## wurtzite GaN with In on 33.3% of the cation sites, (0001) film at -3% biaxial strain, one quasi-random Ga32In16N48 cell
DFT-LDA results
remark: not checked against measurements
static permittivity perpendicular to c (at fixed strain): 10.31
static permittivity along c (at fixed strain): 11.67

## w-ZnO:Cd with Cd at 25% of cation sites, (0001) film at +1% biaxial strain, one quasi-random Zn36Cd12O48 cell
DFT-LDA results
remark: not checked against measurements; the gap is narrow, which makes responses unsure
static permittivity perpendicular to c (at fixed strain): 11.35
static permittivity along c (at fixed strain): 11.97

## w-GaN:Fe with Fe at 25% of cation sites, stress-free, one quasi-random Ga36Fe12N48 cell
r²SCAN results
remark: not checked against measurements; the gap is narrow, which makes responses unsure; an electronic state is unsure
static permittivity perpendicular to c (at fixed strain): 11.02
static permittivity along c (at fixed strain): 12.44

## wz-ZnO:Li,B with 25% Li and 25% B as percentages of all cation sites, stress-free, one quasi-random Zn24Li12B12O48 cell
r2SCAN+rVV10 results
remark: not checked against measurements
static permittivity perpendicular to c (at fixed strain): 8.26
static permittivity along c (at fixed strain): 11.02